Simulation summary

compound, system, method, remark, result
Rh (fcc) sigma-7 (321)[-111] symmetric tilt grain boundary with W solute, "solute on the roomiest Rh site, 0.81 nm² of boundary per solute atom", r2SCAN meta-GGA, this method missed its lab check, E_seg vs. substitutional solute in bulk Rh (E_seg < 0: segregation favored) 0.16 eV
Ru segregated to the coincidence interface between Rh(111) and TiN(001), "1.00 nm² of interface per solute atom, surface cell ratio 16:11, relative rotation 4.3°, residual TiN strain 2.4% / -0.8%", RPBE, "not checked against measurements; an idealized interface, with no sites tried inside the TiN", min E_seg vs. substitutional solute in bulk Rh (E_seg < 0: segregation favored) 0.01 eV